transition-state theory on rev-vdW-DF2//r2SCAN+rVV10 gives the reaction Hf(NMe2)4 → Hf(NMe2)3* + NMe2* (Hf(NMe2)4 = tetrakis(dimethylamido)hafnium) at a full inhibitor layer of butanoic acid (bound by nPrCOOH → C4H7O2* + ½ H2; 6.1 per nm²) on clean Cu(111) (A = 1.48 nm², P = 10 Pa) (remark: not checked against measurements; a lower path may exist; a structure isn't fully relaxed; from a constrained structure, not a true saddle; the final products' energy is unknown; the inhibitors move aside, over an unknown barrier; with estimated vibrations) a log10 of the net rate per site in s⁻¹, ignoring competing reactions (150 °C) of -77.1, a log10 of the net rate per site in s⁻¹, ignoring competing reactions (250 °C) of -63.4 and a log10 of the net rate per site in s⁻¹, ignoring competing reactions (350 °C) of -54.1. HSE06-D3(BJ)//r2SCAN+rVV10 gives the reaction O-H* + Hf(NMe2)4 → O-Hf(NMe2)3* + HNMe2 (Hf(NMe2)4 = tetrakis(dimethylamido)hafnium) at a full inhibitor layer of pinacolborane (bound by HBpin + H* → BC6H12O2* + H2; 3.3 per nm²), less one molecule per cell, on a-HfO2 (6.7 OH/nm²) (1.19 nm² surface unit cell) (remark: not checked against measurements; a surface atom is drawn up, over an unknown barrier; one patch of a glass that a learned potential made) a reaction energy (from the separated reactants to the adsorbed products) of 1.45 eV. optB88-vdW//r2SCAN+rVV10 gives the reaction Mn(EtCp)2 → C14H17Mn* + H* (by C-H scission; Mn(EtCp)2 = bis(ethylcyclopentadienyl)manganese) on clean Ru(0001) (1.01 nm² surface unit cell) (remark: not checked against measurements; other bonds change too; the gas's spin state is unsure) a reaction energy (from the separated reactants to the adsorbed products, with the surface annealed) of -4.54 eV. transition-state theory on ωB97M-V//r2SCAN+rVV10 predicts that the reaction Mo(cht)(CO)2* + H2 → MoH(CO)2(cht·H)* on β-Si3N4(0001) with 6.0 OH and 6.0 NH per nm², carrying the product of Mo(cht)(CO)3 → Mo(cht)(CO)2* + CO (1.50 nm² cell, gas at 10 Pa) (remark: not checked against measurements; an approximate top, which may be no true saddle; the precursor's own reaction is doubtful; the slab has a lower form; with estimated vibrations) has a log10 of the rate constant of the reaction from the adsorbed state in s⁻¹ (250 °C) of -4.3. HSE06-D3(BJ)//r2SCAN+rVV10 gives the reaction Ru(cymene)(chd·H)* + H2 → Ru(chd·H)(H2)* + cymene (with the co-reactant's H-H bond parted) on amorphous Ta2O5 with 4.7 OH·nm⁻² following the surface reaction O-H* + Ru(cymene)(chd) → O-Ru(cymene)(chd·H)* (1.27 nm² surface unit cell) (remark: not checked against measurements; one patch of a glass that a learned potential made; the slab has a lower form) a reaction energy (from the separated reactants to the adsorbed products) of -0.07 eV, a reaction energy (from the separated reactants to the separated products) of 1.20 eV and a desorption energy of the gaseous product of 1.27 eV. r2SCAN+rVV10 gives the reaction Mo(CO)6 → Mo(CO)5* + CO* at a full inhibitor layer of butanethiol (bound by BuSH → C4H9S* + ½ H2; 5.6 per nm²), less one molecule per cell, on bare TiN(100) surface (1.78 nm² surface unit cell) (remark: not checked against measurements; a structure isn't fully relaxed; from a constrained structure, not a true saddle; the reference layer relaxed to a lower form) a transition-state energy (relative to the separated reactants) of 2.22 eV, an activation barrier (from the adsorbed state) of 2.62 eV and a shift of the transition-state energy by the inhibitor (inhibited less uninhibited surface, each at its best site) of 3.30 eV. r2SCAN+rVV10 gives the reaction [C6H6N]* + Hf(NMe2)4 → NMe2* + [C6H6N]Hf(NMe2)3 (Hf(NMe2)4 = tetrakis(dimethylamido)hafnium) at a full inhibitor layer of aniline (bound by aniline + OH* → C6H6N* + H2O; 4.9 per nm²), less one molecule per cell, on wurtzite-phase ZnO(0001) hydroxylated to a coverage of 5.6 bridge-bonded OH per nm² (1.44 nm² surface unit cell) (remark: not checked against measurements; a surface atom is drawn up, over an unknown barrier; other bonds change too; the polar slab has an unscreened field) a reaction energy (from the separated reactants to the separated products) of 3.17 eV. optB88-vdW//r2SCAN+rVV10 predicts that the reaction Ru(EtCp)2 → C14H17Ru* + H* (by C-H scission, on the surface's metal atoms; Ru(EtCp)2 = bis(ethylcyclopentadienyl)ruthenium) at a full inhibitor layer of (dimethylamino)trimethylsilane (bound by SiMe3(NMe2) → SiC3H9* + C2H6N*; 1.1 per nm²) on Mo(110), with half a layer of O in threefold hollows (2×1) (1.82 nm² cell) (remark: not checked against measurements; the inhibitors move aside, over an unknown barrier) has a reaction energy (from the separated reactants to the adsorbed products) of 0.03 eV. transition-state theory on HSE06-D3(BJ)//r2SCAN+rVV10 gives the reaction O-H* + Ir(MeCp)(chd) → O-Ir(chd)* + MeCpH (Ir(MeCp)(chd) = (1,3-cyclohexadiene)(methylcyclopentadienyl)iridium) on methylated amorphous SiO2 as a model for SiOCH, with 2.8 Si–CH3 nm⁻² and 1.4 OH nm⁻² (A = 1.45 nm², P = 10 Pa) (remark: r2SCAN+rVV10 missed its lab check on sticking probabilities; one patch of a glass that a learned potential made; the slab may have a lower form) a log10 of the net rate per site in s⁻¹, ignoring competing reactions (150 °C) of -12.7, a log10 of the net rate per site in s⁻¹, ignoring competing reactions (250 °C) of -9.6, a log10 of the net rate per site in s⁻¹, ignoring competing reactions (350 °C) of -7.7 and a log10 of the net rate per site in s⁻¹, ignoring competing reactions (450 °C) of -6.6. rev-vdW-DF2//r2SCAN+rVV10 predicts that the reaction Mo(NMe2)4 → C8H23MoN4* + H* (by C-H scission; Mo(NMe2)4 = tetrakis(dimethylamido)molybdenum) at a full inhibitor layer of butanethiol (bound by BuSH → C4H9S* + ½ H2; 6.1 per nm²) on bare W(110) (1.48 nm² cell) (remark: not checked against measurements; from a constrained structure, not a true saddle) has a transition-state energy (relative to the separated reactants) of 7.42 eV, an activation barrier (from the adsorbed state) of 7.81 eV and a shift of the transition-state energy by the inhibitor (inhibited less uninhibited surface, each at its best site) of 11.24 eV. rev-vdW-DF2//r2SCAN+rVV10 gives the reaction O-[C3H9Si]* + Hf(NMe2)4 → O-Hf(NMe2)3* + [C3H9Si]NMe2 (Hf(NMe2)4 = tetrakis(dimethylamido)hafnium) at a full inhibitor layer of (dimethylamino)trimethylsilane (bound by SiMe3(NMe2) + H* → SiC3H9* + C2H7N; 2.5 per nm²), less one molecule per cell, on NH2/OH/NH-terminated amorphous Si2N2O (1.7, 3.4 and 3.4 groups/nm², respectively) (1.18 nm² surface unit cell) (remark: not checked against measurements; from a constrained structure, not a true saddle; its edge-sharing tetrahedra may be unusually reactive; one patch of a glass that a learned potential made; the slab has a lower form) a transition-state energy (relative to the separated reactants) of 1.90 eV and an activation barrier (from the adsorbed state) of 2.65 eV. r2SCAN+rVV10 gives the reaction O-H* + RuCp2 → O-Ru(C5H5)* + CpH (RuCp2 = bis(cyclopentadienyl)ruthenium) on hydroxylated rutile SnO2(110) (4.7 terminal and 4.7 bridging OH per nm²) (1.29 nm² surface unit cell) (remark: this method missed its lab check on barriers; an electron probably moves on adsorption; other bonds change too; sensitive to the slab's thickness) an activation barrier (from the adsorbed state) of 1.71 eV. optB88-vdW//r2SCAN+rVV10 predicts that the reaction [C5H14NSi]* + CoCp(CO)2 → C5H5* + [C5H14NSi]Co(CO)2* (CoCp(CO)2 = dicarbonyl(cyclopentadienyl)cobalt) at a full inhibitor layer of (dimethylamino)trimethylsilane (bound by SiMe3(NMe2) → SiC5H14N* + ½ H2; 2.0 per nm²) on bare Co(0001) (1.47 nm² cell) (remark: not checked against measurements; from a constrained structure, not a true saddle) has a transition-state energy (relative to the separated reactants) of 1.25 eV and an activation barrier (from the adsorbed state) of 2.88 eV. transition-state theory on rev-vdW-DF2//r2SCAN+rVV10 predicts that the reaction Si-H* + Mo(NtBu)2(NMe2)2 → Si-(Mo(NtBu)2(NMe2)2·H)* (Mo(NtBu)2(NMe2)2 = bis(tert-butylimido)bis(dimethylamido)molybdenum) on Si(100)-2×1:H, with a single H on every dimer atom (A = 2.36 nm², P = 10 Pa) (remark: this method missed its lab check on sticking probabilities; the product can fall back, so it assumes a further step that takes 1 s; with estimated vibrations) has a log10 of the net rate per site in s⁻¹, ignoring competing reactions (150 °C) of -13.1, a log10 of the net rate per site in s⁻¹, ignoring competing reactions (250 °C) of -13.5, a log10 of the net rate per site in s⁻¹, ignoring competing reactions (350 °C) of -13.8 and a log10 of the net rate per site in s⁻¹, ignoring competing reactions (450 °C) of -14.0. rev-vdW-DF2//r2SCAN+rVV10 gives the reaction Ru(EtCp)2 → Ru(EtCp)* + EtCp* (Ru(EtCp)2 = bis(ethylcyclopentadienyl)ruthenium) at a full inhibitor layer of aniline (bound by aniline → C6H6N* + H*; 2.7 per nm²), less one molecule per cell, on bare NiSi(010) surface, indexed in Pnma with b as the shortest axis (1.13 nm² surface unit cell) (remark: not checked against measurements; from a constrained structure, not a true saddle; the slab has a lower form) a transition-state energy (relative to the separated reactants) of 0.25 eV and a shift of the transition-state energy by the inhibitor (inhibited less uninhibited surface, each at its best site) of 1.76 eV. transition-state theory on HSE06-D3(BJ)//r2SCAN+rVV10 gives (tert-butyl)phosphine adsorbed on H-terminated Si0.5Ge0.5(100)-(2×1) (one H per dimer atom) (1.22 nm² surface unit cell) (remark: not checked against measurements; one random arrangement of the alloy) a log10 of the rate constant of molecular desorption in s⁻¹ (150 °C) of 11.6, a log10 of the rate constant of molecular desorption in s⁻¹ (250 °C) of 12.5 and a log10 of the rate constant of molecular desorption in s⁻¹ (350 °C) of 13.1. transition-state theory on optB88-vdW//r2SCAN+rVV10 predicts that tricarbonyl(trimethylenemethane)ruthenium adsorbed on a full inhibitor layer of butanethiol (bound by BuSH + OH* → C4H9S* + H2O; 5.7 per nm²), less one molecule per cell, on (0001) surface of wurtzite CoO bearing 5.7 bridging OH groups per square nanometre, representing cobalt native oxide (1.40 nm² surface unit cell) (remark: not checked against measurements; this method nearly closes the oxide's gap; with estimated vibrations) has a log10 of the rate constant of molecular desorption in s⁻¹ (150 °C) of 11.1 and a log10 of the rate constant of molecular desorption in s⁻¹ (250 °C) of 12.3. transition-state theory on rev-vdW-DF2//r2SCAN+rVV10 gives the reaction Mo(PhEt)* + H2 → Mo(H2)* + PhEt on amorphous WO3 with 4.1 OH per nm² (a model of tungsten's native oxide), carrying the product of Mo(PhEt)2 → Mo(PhEt)* + PhEt (A = 1.46 nm², P = 10 Pa) (remark: not checked against measurements; a lower path may exist; from a constrained structure, not a true saddle; one patch of a glass that a learned potential made; the precursor's own reaction is doubtful; with estimated vibrations) a Arrhenius activation energy of the reaction from the adsorbed state (250 °C) of 1.15 eV, a log10 of the rate constant of the reaction from the adsorbed state in s⁻¹ (250 °C) of 1.1 and a log10 of the reaction probability per collision (250 °C) of -11.9. transition-state theory on optB88-vdW//r2SCAN+rVV10 predicts that tetrakis(dimethylamido)hafnium adsorbed on a full inhibitor layer of ethanol (bound by EtOH → C2H5O* + ½ H2; 7.8 per nm²), less one molecule per cell, on pristine cubic TaN(100), distorted (1.54 nm² surface unit cell) (remark: not checked against measurements; its electronic state is in doubt; the ideal slab's distortion is peculiar to this cell; with estimated vibrations) has a log10 of the rate constant of molecular desorption in s⁻¹ (150 °C) of 9.8, a log10 of the rate constant of molecular desorption in s⁻¹ (250 °C) of 11.6 and a log10 of the rate constant of molecular desorption in s⁻¹ (350 °C) of 12.8. transition-state theory on r2SCAN+rVV10 predicts that the reaction Hf(NMe2)4 → C8H23HfN4* + H* (by C-H scission; Hf(NMe2)4 = tetrakis(dimethylamido)hafnium) at a full inhibitor layer of aniline (bound by aniline → C6H6N* + ½ H2; 3.0 per nm²) on clean Rh(111) (A = 0.99 nm², P = 10 Pa) (remark: not checked against measurements; r2SCAN+rVV10's magnetism here may be an artefact; with estimated vibrations) has a log10 of the prefactor of the reaction from the adsorbed state in s⁻¹ (250 °C) of 8.5 and a log10 of the rate constant of the reaction from the adsorbed state in s⁻¹ (250 °C) of -0.2. rev-vdW-DF2//r2SCAN+rVV10 predicts that the reaction C5H7O2* + H2 → Hacac + H* at a full inhibitor layer of acetylacetone (enol) (bound by Hacac → C5H7O2* + ½ H2; 2.4 per nm²) on clean Pt(111) (1.67 nm² surface unit cell) (remark: r2SCAN+rVV10 missed its lab check on layers' densities and losses) has a reaction energy (from the separated reactants to the adsorbed products) of -0.41 eV, a reaction energy (from the separated reactants to the separated products) of 0.44 eV and a desorption energy of the gaseous product of 0.85 eV.